First-principles data

DD-PBE0 on HSE06 geometries gives oxygen-site carbon complexed with the fluorine interstitial in α-quartz silica (space group P3<sub>2</sub>21, trigonal) (charge 0, spin 1/2, about C1 symmetry, nucleus: O with 2 Si at 1.61 to 1.62 Å, 3.47 Å from the atom with the most spin) a ¹⁷O Fermi contact term of -1.91 MHz, a ¹⁷O dipolar hyperfine coupling T (A∥ = a<sub>iso</sub> + 2T) of -0.55 MHz, a quadrupolar coupling constant χ of oxygen-17 of -5.53 MHz and a Voronoi spin population of the atom of 0.005 electrons.